DFT results

- OH-terminated amorphous TiO2 (4.1 OH nm⁻²), reaction [C4H10O3P]H* + Hf(NMe2)4 → [C4H10O3P]Hf(NMe2)3* + HNMe2 (Hf(NMe2)4 = tetrakis(dimethylamido)hafnium) at a full inhibitor layer of butylphosphonic acid (bound by BuPO3H2 + OH* → PC4H10O3* + H2O; 3.4 per nm²), less one molecule per cell,, 1.46 nm² cell, gas at 10 Pa: transition-state theory on r2SCAN+rVV10 (remark: not checked against measurements; an upper limit; one patch of a glass that a learned potential made; the reference layer relaxed to a lower form; with estimated vibrations) Arrhenius activation energy of desorption of the gaseous product (250 °C) 0.62 eV, log10 of the prefactor of desorption of the gaseous product in s⁻¹ (250 °C) 17.6, log10 of the rate constant of desorption of the gaseous product in s⁻¹ (250 °C) 11.6, log10 of the reaction probability per collision (250 °C) 0.0
- hydroxylated monoclinic ZrO2 (-111) surface with a bridging OH density of 4.5 nm⁻², reaction C3H9OSi* + H2O → C3H10OSi + OH* at a full inhibitor layer of (dimethylamino)trimethylsilane (bound by SiMe3(NMe2) + H* → SiC3H9* + C2H7N; 3.0 per nm²), 1.33 nm² cell, gas at 10 Pa: transition-state theory on ωB97M-V//r2SCAN+rVV10 (remark: r2SCAN+rVV10 missed its lab check on layers' densities and losses) Arrhenius activation energy of desorption of the gaseous product (250 °C) 0.83 eV, log10 of the rate constant of desorption of the gaseous product in s⁻¹ (250 °C) 11.6
- amorphous Si3N4 with 4.3×10¹⁴ cm⁻² NH2 and 4.3×10¹⁴ cm⁻² NH, reaction N-H* + MoOF4 → N-MoOF3* + HF at a full inhibitor layer of acetic acid (bound by AcOH + NH2* → C2H3O2* + NH3; 4.3 per nm²), 1.16 nm² cell, gas at 10 Pa: transition-state theory on optB88-vdW//r2SCAN+rVV10 (remark: not checked against measurements; its edge-sharing tetrahedra may be unusually reactive; one patch of a glass that a learned potential made; the slab has a lower form; with estimated vibrations) Arrhenius activation energy of desorption of the gaseous product (400 °C) 0.46 eV, log10 of the rate constant of desorption of the gaseous product in s⁻¹ (400 °C) 10.7
- Cu2O(100) with 5.6 bridging OH per nm² (a model of copper's native oxide), reaction O-H* + MoO2Br2 → O-MoO2Br* + HBr, 1.43 nm² cell, gas at 10 Pa: transition-state theory on HSE06-D3(BJ)//r2SCAN+rVV10 (remark: not checked against measurements) Arrhenius activation energy of desorption of the gaseous product (250 °C) 0.45 eV, log10 of the rate constant of desorption of the gaseous product in s⁻¹ (250 °C) 10.6
- methylated amorphous SiO2 (a model of SiOCH), with 2.8 Si-CH3 and 1.4 OH per nm², reaction OH* + HCOOH → O2CH* + H2O, 1.45 nm² cell, gas at 10 Pa: transition-state theory on optB88-vdW//r2SCAN+rVV10 (remark: not checked against measurements; one patch of a glass that a learned potential made; the slab may have a lower form) Arrhenius activation energy of desorption of the gaseous product (250 °C) 0.26 eV, log10 of the rate constant of desorption of the gaseous product in s⁻¹ (250 °C) 12.3
- amorphous HfO2 with 6.7 OH per nm², reaction O-H* + HfCp2Me2 → O-Hf(C5H5)2Me* + CH4 (HfCp2Me2 = bis(cyclopentadienyl)dimethylhafnium) at a full inhibitor layer of acetic acid (bound by AcOH + OH* → C2H3O2* + H2O; 6.7 per nm²), less one molecule per cell,, 1.19 nm² cell, gas at 10 Pa: transition-state theory on ωB97M-V//r2SCAN+rVV10 (remark: not checked against measurements; a surface atom is drawn up, over an unknown barrier; one patch of a glass that a learned potential made; with estimated vibrations) Arrhenius activation energy of desorption of the gaseous product (250 °C) 0.16 eV, log10 of the rate constant of desorption of the gaseous product in s⁻¹ (250 °C) 11.4
- AlN(0001) with every outermost Al atom capped, 75% by NH2 and 25% by NH3, reaction Ru(dmbd)(CO)3 → Ru(dmbd)(CO)2* + CO (Ru(dmbd)(CO)3 = tricarbonyl(2,3-dimethylbutadiene)ruthenium), 1.00 nm² cell, gas at 10 Pa: transition-state theory on rev-vdW-DF2//r2SCAN+rVV10 (remark: not checked against measurements; the polar slab has an unscreened field) Arrhenius activation energy of desorption of the gaseous product (250 °C) 0.11 eV, log10 of the rate constant of desorption of the gaseous product in s⁻¹ (250 °C) 12.7
- amorphous WO3 with 4.1 × 10¹⁴ OH/cm² (model of W native oxide), reaction [C4H12NSi]H* + MoO2Cl2 → [C4H12NSi]MoO2Cl* + HCl at a full inhibitor layer of bis(dimethylamino)dimethylsilane (bound by SiMe2(NMe2)2 + 2 H* → SiC4H13N* + C2H7N; 2.0 per nm²), 1.46 nm² cell, gas at 10 Pa: transition-state theory on optB88-vdW//r2SCAN+rVV10 (remark: not checked against measurements; a product has no bond to the surface, and might desorb; one patch of a glass that a learned potential made; other bonds change too; the reference layer relaxed to a lower form; with estimated vibrations) Arrhenius activation energy of desorption of the gaseous product (400 °C) 0.37 eV, log10 of the rate constant of desorption of the gaseous product in s⁻¹ (400 °C) 12.7
- clean (111) facet of Cu, reaction [C5HF6O2]* + Ru(tmm)(CO)3 → [C5HF6O2]Ru(tmm)(CO)2* + CO (Ru(tmm)(CO)3 = tricarbonyl(trimethylenemethane)ruthenium) at a full inhibitor layer of hexafluoroacetylacetone (enol) (bound by Hhfac → C5HO2F6* + ½ H2; 2.7 per nm²), 1.48 nm² cell, gas at 10 Pa: transition-state theory on rev-vdW-DF2//r2SCAN+rVV10 (remark: not checked against measurements; the separated products may be too high; with estimated vibrations) Arrhenius activation energy of desorption of the gaseous product (250 °C) 0.20 eV, log10 of the rate constant of desorption of the gaseous product in s⁻¹ (250 °C) 12.1
- OH-terminated amorphous Al2O3 (7.2 OH nm⁻²), reaction O-H* + SiMe2(nBu)(NMe2) → O-SiMe2(nBu)* + HNMe2 (SiMe2(nBu)(NMe2) = butyl(dimethylamino)dimethylsilane), 2.22 nm² cell, gas at 10 Pa: transition-state theory on ωB97M-V//r2SCAN+rVV10 (remark: not checked against measurements; one patch of a glass that a learned potential made; the slab has a lower form) Arrhenius activation energy of desorption of the gaseous product (250 °C) 0.31 eV, log10 of the rate constant of desorption of the gaseous product in s⁻¹ (250 °C) 12.5
- OH-terminated amorphous Ta2O5 (4.7 OH nm⁻²), reaction O-H* + Hf(NEtMe)4 → O-Hf(NEtMe)3* + HNEtMe (Hf(NEtMe)4 = tetrakis(ethylmethylamido)hafnium), 1.27 nm² cell, gas at 10 Pa: transition-state theory on HSE06-D3(BJ)//r2SCAN+rVV10 (remark: not checked against measurements; an upper limit; one patch of a glass that a learned potential made; the slab has a lower form) Arrhenius activation energy of desorption of the gaseous product (250 °C) 0.91 eV, log10 of the rate constant of desorption of the gaseous product in s⁻¹ (250 °C) 9.5
- clean C54-TiSi2(001) surface, reaction [C4H10O3P]H* + Hf(NMe2)4 → [C4H10O3P]Hf(NMe2)3* + HNMe2 (Hf(NMe2)4 = tetrakis(dimethylamido)hafnium) at a full inhibitor layer of butylphosphonic acid (bound by BuPO3H2 → PC4H10O3* + H*; 3.8 per nm²), 1.57 nm² cell, gas at 10 Pa: transition-state theory on rev-vdW-DF2//r2SCAN+rVV10 (remark: not checked against measurements; other bonds change too; the slab has a lower form; with estimated vibrations) Arrhenius activation energy of desorption of the gaseous product (250 °C) 0.73 eV, log10 of the rate constant of desorption of the gaseous product in s⁻¹ (250 °C) 11.5
- Si0.5Ge0.5(100), with OH on each dimer's Si and H on its Ge, on alternate sides of the row, reaction OH* + aniline → NHPh* + H2O, 1.22 nm² cell, gas at 10 Pa: transition-state theory on optB88-vdW//r2SCAN+rVV10 (remark: not checked against measurements; one random arrangement of the alloy; with estimated vibrations) Arrhenius activation energy of desorption of the gaseous product (250 °C) 0.58 eV, log10 of the rate constant of desorption of the gaseous product in s⁻¹ (250 °C) 10.8
- amorphous-like RuO2 layer on Ru(0001) with 3.8 surface OH per nm² (modelling Ru's native oxide), reaction OH* + BuSH → SBu* + H2O (BuSH = butanethiol), 1.57 nm² cell, gas at 10 Pa: transition-state theory on optB88-vdW//r2SCAN+rVV10 (remark: not checked against measurements; its electronic state is in doubt; one patch of a glass that a learned potential made; other bonds change too) Arrhenius activation energy of desorption of the gaseous product (250 °C) 0.95 eV, log10 of the rate constant of desorption of the gaseous product in s⁻¹ (250 °C) 7.6
- amorphous Si2N2O with 1.7 NH2, 3.4 OH and 3.4 NH per nm², reaction O-H* + BCl3 → O-BCl2* + HCl, 1.18 nm² cell, gas at 10 Pa: transition-state theory on rev-vdW-DF2//r2SCAN+rVV10 (remark: not checked against measurements; its edge-sharing tetrahedra may be unusually reactive; one patch of a glass that a learned potential made; the adsorbed by-product has given its proton to another atom; the slab has a lower form) Arrhenius activation energy of desorption of the gaseous product (250 °C) 0.53 eV, log10 of the rate constant of desorption of the gaseous product in s⁻¹ (250 °C) 10.9
- wurtzite-type CoO(0001) surface with a bridging OH coverage of 5.7 nm⁻² (model of the native oxide of Co), reaction C6H6N* + H* → aniline at a full inhibitor layer of aniline (bound by aniline + OH* → C6H6N* + H2O; 3.6 per nm²), 1.40 nm² cell: transition-state theory on r2SCAN+rVV10 (remark: this method missed its lab check on layers' densities and losses; other bonds change too) Arrhenius activation energy of desorption of the gaseous product (250 °C) 1.27 eV, log10 of the prefactor of desorption of the gaseous product in s⁻¹ (250 °C) 18.2, log10 of the rate constant of desorption of the gaseous product in s⁻¹ (250 °C) 5.9